HSE06 predicts that the (1 0 0) GaZn2Ti3 surface in Cmmm (5.9-Å-thick slab) has a workfunction of 3.9 eV.
LDA predicts that a neutral Se-on-In antisite in a sheet of InSe2 (24-atom cell) has a calculated widest band gap in the vicinity of the Fermi level of 0.239 eV and a calculated gap between the highest occupied and lowest unoccupied levels of 0.000 eV.
SOGGA predicts that LiSbO2 in P2_1/m has a Voigt–Reuss–Hill shear modulus of 12.70 GPa, a VRH-averaged elastic modulus E of 32.16 GPa, a Hill-averaged Poisson ratio of 0.266, a longitudinal sound velocity v_l (polycrystalline) of 2.899 km/s, a shear sound speed (polycrystalline) of 1.637 km/s and a θ_D from the mean sound velocity of 224.5 K.
MACE-MPA-0 (machine-learned potential) predicts that a (1 1 0)-oriented surface of KHSeO3 (potassium biselenite) in P-1 (10.0-Å-thick slab) has a specific surface energy of 0.2 J m-2.
SevenNet-l3i5+D3(BJ) (machine-learned potential) gives a sheet of SbSe2 in C2/m (2 layers) a cleavage energy of 0.4 J m-2.
HSE06 gives a Pb_Ge center in La10Ge3As3 in P-62m (1 of 6 replaced) an average DOS within approximately ±0.4 eV of the Fermi level of 0.736 states/eV per atom.
vdW-DF gives the (1 0 0) CdPb4Te5 surface in C2/m (3.9-Å-thick slab) (remark: doubtful: it includes the strain energy of another functional's geometry) a specific surface energy of 0.4 J m-2.
PBEsol gives Mn substituting for Ir in SrIrZn2 in R3m (1 in 8) an average DOS within approximately ±0.4 eV of the Fermi level of 0.515 states/eV per atom, an electron spin polarization in an energy window around E_F of -10.07 %, a net magnetic moment of the simulation cell (spin only) of 3.501 μ_B and a largest local spin magnetic moment μ_spin of 3.472 μ_B.
HSE06 gives the (0 1 0) LiKBr2 surface in Cmcm (7.2-Å-thick slab) a calculated E_gap of 5.0 eV.
HSE06 predicts that PbZn2Y2 in P4/mbm has a calculated E_gap of 0.0 eV.
HSE06 gives YAu3Ga2 in C2/m a calculated E_gap of 0.0 eV.
r2SCAN predicts that CaCuPd3Zn2 in Fmm2 has a mean atomic volume of 16 A^3/atom.
PBEsol gives the (1 1 0) PtMo2Ti3 surface in P4/mmm (6.7-Å-thick slab) a workfunction of 4.6 eV.
HSEsol gives the (1 0 1) Rh4MnHf5 surface in P4/mmm (9.4-Å-thick slab) a calculated E_gap of 0.0 eV.
HISS gives the (1 1 0) Ga2ScLa surface in Fm-3m (12.5-Å-thick slab) an average DOS within approximately ±0.2 eV of the Fermi level of 0.448 states/eV per atom.
optB88-vdW predicts that the (10-11) In4Rh2Ir surface in R-3m (3.8-Å-thick slab) has a workfunction of 3.8 eV.
LDA gives Ge2Te in P2_1/m an average DOS within approximately ±0.4 eV of the Fermi level of 0.215 states/eV per atom.
PET-OMAD-S (machine-learned potential) predicts that Li4YLu3Pt4Ge4 in P-43m has a Voigt–Reuss–Hill shear modulus of 29.25 GPa, a VRH-averaged elastic modulus E of 80.59 GPa, a Γ-point frequency of the computational cell's topmost phonon branch of 343.2 cm^-1, an excess enthalpy over a mechanical mixture of F-43m LiLuPtGe and F-43m LiYPtGe of 0.21 meV atom⁻¹, a Hill-averaged Poisson ratio of 0.378 and a longitudinal sound velocity v_l (polycrystalline) of 3.716 km/s.
HSE06 predicts that the (11-20) Hg3CdS2Te2 surface in R3m (8.7-Å-thick slab) has a calculated lowest direct band-gap energy E_dir of 1.608 eV.
PBEsol gives the (10-10) AlGa2Pt2 surface in P-3m1 (11.0-Å-thick slab) an average DOS within approximately ±0.2 eV of the Fermi level of 0.332 states/eV per atom.
r2SCAN predicts that a P_Se center (site 3 of 3) in MgSe (magnesium selenide) in R3m (1 of 12 replaced) has a net magnetic moment of the simulation cell (spin only) of 1 μ_B and a largest local spin magnetic moment μ_spin of 0.462 μ_B.
HSE06 gives a film with its surfaces parallel to the (10-11) planes of Ga3Ag3Mg (approximately 13 Å thick, indexed in the unit cell of the ordered structure) a calculated E_gap of 0.0 eV.
HSE06 predicts that a Pt_Ir center in GaIrFeTi in F-43m (1 of 8 replaced) has a calculated gap between the highest occupied and lowest unoccupied levels of 0.000 eV, a net magnetic moment of the simulation cell (spin only) of 1 μ_B and a largest local spin magnetic moment μ_spin of 0.719 μ_B.
r2SCAN predicts that Ni2MgSbO6 in R3 has a lattice parameter a of 5.064 Å and a c-axis lattice parameter of 13.78 Å.
r2SCAN predicts that L12 Rh3Ti has an average DOS within approximately ±0.2 eV of the Fermi level of 0.858 states/eV per atom and an average band velocity magnitude at E_F of 4.267 10⁵ m/s.
r2SCAN predicts that a vanadium-on-Y substitution in Y2CaO4 in Fd-3m (1 of 16 replaced) has a lattice parameter a of 9.545 Å, a mean dopant-site bond length (CN = 6) of 2.096 Å and an atomic volume change ΔΩ/Ω_0 of -1.724 %.
r2SCAN gives a neutral Ti vacancy (next to 2 Bi and 10 Ti) in Ti7Bi in I4/mmm (32-atom cell, Bi-rich) an energy of formation of 1.8 eV.
r2SCAN gives Al8C2S7O in Cm a ΔH_f of -1.1 eV/atom.
HSE06 gives La2NbIr4Ge3 in P-4m2 an average DOS within approximately ±0.4 eV of the Fermi level of 0.458 states/eV per atom.
SCAN+rVV10 predicts that InCu10La in Pmmm has an average DOS within approximately ±0.4 eV of the Fermi level of 0.383 states/eV per atom.
EV93 gives the (11-20) GeHfO3 surface in R3m (11.5-Å-thick slab) an electron affinity (EA) of 2.5 eV.
PBEsol+DMFT gives PdV4 in Fmmm a calculated E_gap of 0.0 eV.